First-principles data

According to HSEsol, Na2MnO3 (C2/m) (remark: not the ground state) has a net spin moment of 0.50 Bohr magnetons per atom. According to PBE+U, VNbO<sub>4</sub> (Cmmm) (spins alternating (001) planes) has a largest on-site spin moment of 1.674 μ_B. At the PBEsol level, CoPtNi<sub>4</sub>Cu<sub>2</sub> (P3m1) (at 2.5 GPa) shows a V/N of 11.3 Å³/atom. According to PBEsol, ordered Sn<sub>0.25</sub>Si<sub>0.75</sub> (R3m) (+1.5% uniaxial strain along [11-20], other dimensions held) has a calculated band gap of 0.00 eV.